Crystal & Space group & System & Method & Remark & Result \\
\hline
ordered Sn₀.₂₅Ge₀.₅Si₀.₂₅O₂ & P2/m & V_O[0] center (next to 2 Ge and 1 Sn), 48-atom cell, from the pure elements & DFT-r2SCAN & - & formation energy 4.46 eV \\
Co2 Cu1 F8 Sr1 & Cmmm & (010) surface plane, 10.8 Å film & HISS & - & calculated VBM–CBM gap 3.47 eV \\
I6 Ir1 Li2 & P3̄1m & - & vdW-DF2 & - & near-Fermi-level density of states (DOS, window half-width ≈ 0.4 eV) 0.897 states/eV per atom \\
Cs1 H4 K1 Pd1 & I4̄m2 & Rb_Cs center, 1 in 4 & r2SCAN0 & - & calculated widest band gap in the vicinity of the Fermi level 4.656 eV; calculated energy separation between the highest filled and lowest empty states 4.656 eV \\
In1 Pu1 & P4/mmm & (110) surface plane, 8.8 Å film & r2SCAN+SOC & - & work function φ 3.65 eV \\
RhTeCl & - & neutral Cl-on-Te antisite in a sheet, 36-atom cell, from the pure elements & DFT-r2SCAN & - & formation energy 0.88 eV \\
Au6 Ca1 Zn6 & C2/m & - & DFT-PBEsol & - & near-Fermi-level density of states (DOS, window half-width ≈ 0.4 eV) 0.287 states/eV per atom \\
beta-Gd₂Mo₃O₁₂ & P4̄2₁m & - & DFT-r2SCAN & - & E_f -2.74 eV per atom \\
Cr1 O2 Sn1 & R3̄m & F_O center, 1 in 14 & HISS & - & spin polarisation in the vicinity of the Fermi level 1.17 %; total magnetization of the cell 20.77 μB; maximum local spin moment 2.664 μB \\
Ca1 Fe2 Ni3 & P6/mmm & - & DFT-PBEsol & - & near-Fermi-level density of states (DOS, window half-width ≈ 0.4 eV) 0.806 states/eV per atom; spin polarisation in the vicinity of the Fermi level -58.60 %; maximum local spin moment 2.703 μB \\
S3 Se2 Te1 Zr3 & Cm & atomically thin sheet, 2 layers & rev-vdW-DF2 & doubtful & work function φ 5.32 eV \\
Al1 Ge2 O6 Ta1 & R3 & - & DFT-HSE06 & - & calculated smallest direct gap 3.592 eV \\
ordered WTe₁.₂₅S₀.₇₅ & Cm & - & DFT-HSE06 & doubtful & CBM effective mass 0.52 m_e \\
CuSbS3 & C2/m & - & MACE-MPA-0 (machine-learned potential) & - & E_f -0.03 eV per atom \\
Cr1 Mo3 & Pm3̄n & - & DFT (LDA) & - & near-Fermi-level density of states (DOS, window half-width ≈ 0.4 eV) 0.771 states/eV per atom \\
Ge1 Te2 & - & (001) thin film, about 12 Å thick, with S for the outermost Te & DFT-PBEsol & - & calculated VBM–CBM gap 0.34 eV \\
B1 CdO & - & As_O center, 6.25% As & DFT-HSE06 & - & near-Fermi-level density of states (DOS, window half-width ≈ 0.4 eV) 0.216 states/eV per atom \\
Ba1 O4 W1 & C2/c & Ge_O center, 1 in 16 & DD-RSH-CAM & doubtful & calculated widest band gap in the vicinity of the Fermi level 3.118 eV \\
ordered In₀.₇₅Ga₀.₂₅Se₀.₅S₀.₅ & P3m1 & Sn_In center (site 4 of 6), 1 in 18 & r2SCAN+D3(BJ)-ATM & - & ΔE_sub 1.66 eV \\
PtPdNi2Si2 & P4mm & Cu substituting for Ni, 1 in 8 & DFT-HSE06 & - & near-Fermi-level density of states (DOS, window half-width ≈ 0.4 eV) 0.195 states/eV per atom \\
TiPtS4 & P-3m1 & neutral Ti-on-Pt antisite, 36-atom cell, from the pure elements & rVV10 & - & formation energy -2.44 eV \\
Os1 Ru1 Se4 & P2/m & V_Os[0] center, 24-atom cell, from the pure elements & DFT-r2SCAN & - & formation energy 1.51 eV \\
YPdBC & P4/nmm & - & PET-MAD-S 1.6 (machine-learned potential) & - & mean atomic volume 13.6 A^3/atom \\
Ga1 S1 & R3̄m & Be_S center, 1 in 14 & rVV10 & - & ΔE_sub 4.14 eV \\
As2 Ba1 Ir1 Ni1 & I4̄m2 & (100) surface plane, 6.0 Å film & rev-vdW-DF2 & - & work function φ 3.64 eV \\
NaSnF2Br & P21/m & - & DFT (LDA) & - & calculated VBM–CBM gap 3.03 eV \\
Hf3CSb & Cmcm & (100) surface, 3.5 Å film & DFT-r2SCAN & - & mean nearest-neighbor separation 2.295 angstrom; film thickness measured between the outermost atomic centers 2.472 angstrom; shortest interatomic distance 2.072 angstrom \\
As2 Cr1 & Cmc2₁ & (010) surface plane, 5.7 Å film & rSCAN & doubtful: it includes the strain energy of another functional's geometry & surface energy γ 0.22 J/m^2 \\
Mg7 P1 Te8 & Cm & far pair & DFT-HSE06 & - & calculated widest band gap in the vicinity of the Fermi level 1.120 eV; calculated energy separation between the highest filled and lowest empty states 1.120 eV; pair interaction energy (negative = attractive) -0.170 eV \\
Al7GaN4P4 & P1 & - & DFT-PBEsol & doubtful: it relaxed to a cell whose proportions differ from the given one's by over 8% & E_f -0.75 eV per atom \\
Ge8 Si1 Sn5 & Cm & - & BEEF-vdW & - & near-Fermi-level density of states (DOS, window half-width ≈ 0.4 eV) 0.082 states/eV per atom \\
C1 Hf6 Ni2 O1 & C2/m & - & DFT-r2SCAN & - & ρ_calc 12.85 g/cm^3; mean nearest-neighbor separation 2.339 angstrom; a-axis lattice constant 10.98 angstrom; unit-cell edge length b 3.292 angstrom; cell parameter along the c axis 8.699 angstrom; β angle of the conventional unit cell 90.49 degrees \\